Calculated properties

trigonal Y2ZrCu3 (P-3m1) by BLYP (remark: doubtful: it includes the strain energy of another functional's geometry) -> formation energy per atom -0.17 eV per atom
Mg2Zn4Sb3As (Cm) by DFT-PBEsol -> formation energy per atom -0.15 eV per atom
Sn5S3Se2 (Immm) by DFT-r2SCAN (remark: doubtful: it includes the strain energy of another functional's geometry) -> formation energy per atom -0.40 eV per atom
rhombohedral ordered HgS0.25Se0.5Te0.25 (R3m) by LAK (remark: doubtful: it includes the strain energy of another functional's geometry) -> formation energy per atom -0.02 eV per atom
trigonal ordered Hf0.5Ti0.5N (P-3m1) by LAK -> formation energy per atom -1.71 eV per atom
rhombohedral NaYSSe (R3m) by MACE-MPA-0 (machine-learned potential) -> formation energy per atom -1.79 eV per atom
orthorhombic CsZn2 (Imma) by DFT (LDA) -> formation energy per atom 0.19 eV per atom
trigonal ordered Mg0.125Zn0.875S (P3m1) by PBEsol+D3(BJ) (remark: doubtful: it includes the strain energy of another functional's geometry) -> formation energy per atom -0.94 eV per atom
rhombohedral zinc metagermanate (ZnGeO3) (R-3c) by DFT-r2SCAN -> formation energy per atom -1.54 eV per atom
tetragonal SrSn2S3 (I4/mmm) by DFT-HSE06 -> formation energy per atom -0.98 eV per atom
TaWVC3 (R3) by DFT-PBEsol -> formation energy per atom -0.19 eV per atom
monoclinic Ta2S5 (C2/c) by AM05 (remark: doubtful: it includes the strain energy of another functional's geometry) -> formation energy per atom -0.76 eV per atom
monoclinic AgHg2InSe4 (Cm) by PBEsol+D3(BJ) (remark: doubtful: it includes the strain energy of another functional's geometry) -> formation energy per atom -0.17 eV per atom
orthorhombic Cs2CaICl3 (Immm) by r2SCAN+D3(BJ) -> formation energy per atom -2.38 eV per atom
HfTaNbC3 (I4mm) by DFT-HSE06 -> formation energy per atom -0.84 eV per atom
orthorhombic ordered PbSnSeS0.5Te0.5 (Pmmm) by DFT-PBEsol -> formation energy per atom -0.44 eV per atom
TiAs2O6Cl2 (P-3) by r2SCAN+rVV10 (remark: doubtful: it includes the strain energy of another functional's geometry) -> formation energy per atom -1.77 eV per atom
rhombohedral B3N2P (R32) by rev-vdW-DF2 -> formation energy per atom -0.67 eV per atom
tetragonal YAu2Sn (I4/mmm) by vdW-DF2 -> formation energy per atom -0.61 eV per atom
tetragonal IrNi2ZnB (P4/mmm) by DFT-r2SCAN -> formation energy per atom -0.17 eV per atom
monoclinic ordered Ba0.25Sr0.75AgSb (C2/m) by BLYP -> formation energy per atom -0.85 eV per atom
rhombohedral Si3Te4 (R-3m) by optB86b-vdW (remark: doubtful: it includes the strain energy of another functional's geometry) -> formation energy per atom 0.09 eV per atom
cubic Nb6IrRh (Pm-3) by SCAN+rVV10 -> formation energy per atom -0.48 eV per atom
monoclinic TiB3 (C2/m) by r2SCAN+rVV10 -> formation energy per atom -0.57 eV per atom
orthorhombic IrPtAl2 (Pmmm) by DFT (LDA) -> formation energy per atom -0.96 eV per atom
Sn3SbO4F3 (R3) by SevenNet-l3i5 (machine-learned potential) -> formation energy per atom -1.69 eV per atom
tetragonal Mo2IrNi (P4/mmm) by DFT-HSE06 (remark: doubtful: it includes the strain energy of another functional's geometry) -> formation energy per atom -0.10 eV per atom
YBr2Cl (P1) by DFT (LDA) -> formation energy per atom -2.36 eV per atom
tetragonal NiCo2Al3 (P4/mmm) by MS-B86bl -> formation energy per atom -0.64 eV per atom
tetragonal ordered SrHf0.5Zr0.5O3 (I4/m) by DFT-PBEsol -> formation energy per atom -3.39 eV per atom
HfW2C2 (R-3m) by r2SCAN-L (remark: doubtful: it includes the strain energy of another functional's geometry) -> formation energy per atom -0.44 eV per atom
monoclinic ZnNS3 (C2/m) by HSE06+D3(BJ) -> formation energy per atom 0.07 eV per atom